Calculated properties

Q: What does HSE06 on r2SCAN geometries give for an O atom (bonded to 2 Ga and 1 Zn at 1.83 to 2.04 Å) in amorphous phase of In-Ga-Zn-O with 1:2:1 cation stoichiometry (quenched sample no. 5, free of defects) (remark: such values missed their lab check; a learned potential made the glass)?
A: The ¹⁷O quadrupolar coupling constant C_Q is 5.17 MHz.

Task: estimate the r2SCAN meta-GGA result for a Si vacancy near the interface of HfO2/SiO2 on Si(001) (1.7 Å into the Si from interface 1, the upper (001) face of Si against SiO2, at a site bonded to 4 Si) (remark: one site in one model; a nearby site is lower; a lower state of another sort isn't counted; the defect moves or rebonds away from this site; includes a wider rearrangement of the stack; the same calculation in HSE06 missed its lab check).
Answer: effective electron correlation energy, U_eff, of the defect in charge state 0 0.34 eV

Task: estimate the rev-vdW-DF2 result for an ordered monolayer of the thiol C6H5F9S (R-SH → RS* + ½ H2, R = 1H,1H,2H,2H-perfluorohexyl) on bare Ir(111) (remark: not checked against measurements; a thicker slab probably binds a little more strongly; a small difference, which magnifies errors).
Answer: differential reaction energy per molecule from 2.24 to 2.62 molecules/nm² (negative = favorable) -2.6 eV and differential reaction energy per molecule from 2.62 to 3.14 molecules/nm² (negative = favorable) -1.8 eV

Q: What does r2SCAN+rVV10 give for the reaction O-H* + ZrBr4 → O-ZrBr3* + HBr (first ligand exchange) on α-cristobalite SiO2(101) with 4.9 single silanols per nm² (1.63 nm² cell) (remark: this method missed its lab check on barriers)?
A: The E_act (adsorbed reactants → TS) is 0.75 eV, the barrier height measured from the separated reactants is -0.36 eV, the reverse activation barrier from an intermediate is 0.62 eV and the effective barrier with desorption included (largest climb from any state to a later one along the reaction path) is 0.75 eV.

Q: What does r2SCAN ΔSCF on r2SCAN+rVV10 geometries give for a surface Ti atom (bonded to 5 N, and to Cl and Ti of the adsorbate; level with the adsorbate-free surface's top heavy atom) beside the adsorbed product of the step TiCl4 → TiCl3* + Cl* on pristine TiN(100) (adsorbed at an areal density of 0.86/nm²) (remark: its lab check passed, but had no case like this; not fully relaxed in its magnetic state; its calibration, in a metal, may not carry over; the product may have lower forms)?
A: The Ti 2p3/2 binding energy (referenced to the Fermi level, calibrated to one measured line) is 454.63 eV.

Q: What does harmonic transition-state theory on rev-vdW-DF2 give for the MoSi2(110) surface step SiI2(a) → SiI(a) + I(a) (tetragonal phase, Mo/Si-terminated) (remark: this method missed its lab check on barriers; the saddle has no imaginary mode on a rigid slab)?
A: The log10 of the forward rate constant in s⁻¹ at 200 °C is 12.2, the log10 of the forward rate constant in s⁻¹ at 300 °C is 12.2, the log10 of the forward rate constant in s⁻¹ at 400 °C is 12.2, the log10 of the reverse reaction rate per site in s⁻¹ at unit coverages and 300 °C is 10.4 and the log₁₀ of the surface reaction probability per collision from the gas phase at 300 °C is 0.0.

Q: What does RPBE at r2SCAN's lattice give for Si on Hf's site in HfO2 in Pca21 (charge -1, C1 symmetry)?
A: The mean separation of the defect's silicon atom from 3 neighbouring oxygen atoms is 1.724 Å.

Q: What does r2SCAN meta-GGA give for Si3Ge (space group P-4m2) in which Ti replaces 2.08% of the Si atoms (7.5×10²⁰ cm⁻³) (ordered alloy, periodic neutral dopants, site beside 2 Si and 2 Ge, undoped r2SCAN lattice, site symmetry mm2) (remark: not checked against measurements)?
A: The average first-shell distance around titanium is 2.505 Å, the distance from Ti to its closest neighboring atom is 2.502 Å, the longest bond distance from Ti to its first coordination shell is 2.508 Å, the displacement Δr of Ti relative to the host lattice site is 0.04 Å and the mean bond distance between the atom to be replaced and its first neighbours in the perfect host crystal is 2.379 Å.

Q: What does RPBE//rev-vdW-DF2 give for Rh(CO)2 adsorbed on Rh(111) precovered with 2.5 I per nm² (1.57 nm² cell) (remark: the same calculation in rev-vdW-DF2 missed its lab check on clean surfaces; a ligand is bound by another atom than usual)?
A: The E_f (vs. Rh(s), CH4(g), H2O(g), H2(g)) is 3.50 eV.

Task: estimate the PBEsol on r2SCAN+rVV10 geometries result for a free-standing TiO2(001) thin film (rutile, P42/mnm, 10 cation layers) (3 added O per 84 Å² on each face, bound as peroxide, 2×2 supercell) (remark: not checked against measurements).
Answer: surface energy γ (mean of both faces, relative to the crystal and free O2 at 0 K) 1.4 J/m2, oxygen adsorption energy E_ads per adatom in the peroxo configuration, with respect to the clean film and O2 (exothermic if negative) 0.212 eV and absolute vacuum-level difference between the two surfaces 0.01 eV

Task: estimate the r2SCAN on HSE06 geometries result for the aluminum-silicon pair (Al_Hf–Si_Hf) in HfZrO4 (HZO) in Pc, No. 7 (polar orthorhombic phase, Hf and Zr in alternate (001) planes, charge 0, spin 1/2, about C1 symmetry, nucleus: Hf with 7 O at 2.05 to 2.37 Å, 3.6 Å from the atom with the most spin) (remark: a lower, rearranged state exists).
Answer: spin density integrated over the atom's Voronoi cell 0.001 electrons

Task: estimate the RPBE on r2SCAN geometries result for copper diffusing by the vacancy mechanism in Au (gold) in Fm-3m, No. 225 (substitutional on the Au site, paired with V_Au) (remark: the same calculation in r2SCAN missed its lab check on differences between solutes).
Answer: intrinsic diffusion activation energy (equilibrium vacancies) 0.78 eV and extrinsic diffusion activation energy (fixed vacancy concentration) 0.49 eV